{"formula": "RbGdP4O12", "sg": "P21/c", "xc": "r²SCAN", "magnetisation [T]": 0.33}
{"formula": "Ni2PtTe6", "sg": "C2/m", "xc": "HSE06", "calculated band gap with spin-orbit coupling [eV]": 0.00}